With r2SCAN molecular dynamics, we obtain for one impact of a neutral 25 eV Ar atom on silicon (111) terminated atop every surface silicon atom by hydrogen, with 5.2 hydrogen per nm² exchanged for fluorine (impinging along the normal, aimed 0.1 Å from the highest Si, with the line 0.10 Å from an H atom 1.5 Å over the top and 0.10 Å from an Si atom in the top level, surface at 0 K, depths below the host's highest atom (above it negative)) (remark: one trajectory, not a mean) a potential energy gained by the system at time 1.2 fs of 0.00 eV, a potential energy gained by the system at time 7.1 fs of 0.11 eV, a potential energy gained by the system at time 13 fs of 1.01 eV, a potential energy gained by the system at time 19 fs of 4.89 eV, a potential energy gained by the system at time 22.2 fs of 7.43 eV and a potential energy gained by the system at time 26.6 fs of 4.12 eV.